Computed values

Ga2SeS in #31
functional: r²SCAN+rVV10
formation energy: -0.6 eV per atom

Pb3Ru3O10 in #164
functional: r2SCAN meta-GGA
formation energy: -1.2 eV per atom

NaLa2S3 in #164
functional: r2SCAN meta-GGA
formation energy: -2.2 eV per atom

SrCo4Si2 in #129
functional: r2SCAN meta-GGA
formation energy: -0.3 eV per atom

Hf3GaC2 in #194
functional: r2SCAN meta-GGA
formation energy: -0.9 eV per atom

Ni3ZnB2 in #12
functional: r2SCAN meta-GGA
formation energy: -0.3 eV per atom

ZnRuN2 in #122
functional: r2SCAN meta-GGA
formation energy: 0.2 eV per atom

YScO2(O2) in #8
functional: r2SCAN meta-GGA
formation energy: -3.2 eV per atom

CrTiO5 in #62
functional: r2SCAN meta-GGA
formation energy: -2.4 eV per atom

CaRhO3 in Pbam
functional: r2SCAN meta-GGA
formation energy: -1.8 eV per atom

CuAlSn2As4 in #82
functional: r2SCAN meta-GGA
formation energy: -0.2 eV per atom

HgAl2O4 in Fd-3m
functional: r²SCAN+rVV10
formation energy: -2.4 eV per atom

Sc2PtIn in P4/mmm
functional: r2SCAN meta-GGA
formation energy: -0.9 eV per atom

La15Pt44B16 in P4
functional: r2SCAN meta-GGA
formation energy: -0.9 eV per atom

NaSr3Ir2Ta2O12 in #148
functional: r2SCAN meta-GGA
formation energy: -2.5 eV per atom

CaCu2Sn in #225
functional: r2SCAN meta-GGA
formation energy: -0.2 eV per atom